HSE06 ΔSCF on r2SCAN+rVV10 geometries predicts that an F atom (bonded to Al of the surface; one of 2 alike) of reacted SiF2 (split into Si (on O) and 2 × F (on Al)) on clean α-Al2O3(0001) surface (surface coverage 0.73 nm⁻²) (remark: not checked against measurements; other products may be lower) has a F 1s binding energy shift relative to F bonded to Si in gas-phase SiF2 of -4.30 eV.

r2SCAN ΔSCF on r2SCAN+rVV10 geometries predicts that an F atom (bonded to Si of the surface) of reacted F2 (split into F (on Si) and FHO (with OH from the slab, with no bond to the surface)) on α-cristobalite SiO2(101) with 4.9 single silanols per nm² (coverage 0.61 per nm²) (remark: not checked against measurements; other products may be lower) has a F 1s CLS vs. F-bonded F in gas-phase F2 of -4.31 eV, an initial-state contribution to the F 1s core-level shift relative to F bonded to F in gas-phase F2 of -2.87 eV and a core-hole relaxation part of ΔEB(F 1s) w.r.t. F bound to a neighbouring F in gas-phase F2 of -1.44 eV.

PBEsol ΔSCF on r2SCAN+rVV10 geometries gives an F atom (bonded to Hf of the surface; accepting an H bond from O) of reacted NF3 (split into FN (on O) and 2 × F (on Hf)) on hydroxylated monoclinic HfO2(-111) surface (2.3 terminal OH/nm², 2.3 bridging OH/nm²) (surface coverage 0.76 nm⁻²) (remark: not checked against measurements; other products may be lower) a F 1s binding energy shift relative to F bonded to N in gas-phase NF3 of -6.09 eV.

r2SCAN ΔSCF on r2SCAN+rVV10 geometries gives an F atom (in F2N; bonded to N; one of 2 alike) of reacted NF3 (split into F2N (on Si) and F (on Si)) on Si(111), with one H on each top Si atom (coverage 0.87 per nm²) (remark: not checked against measurements; other products may be lower; less sure, as electrons probably drifted into a level that the hole pulls down) a F 1s binding energy shift relative to F bonded to N in gas-phase NF3 of -4.30 eV and a F 1s final-state shift (screening part only) vs. N-bonded F in NF3(g) of -2.61 eV.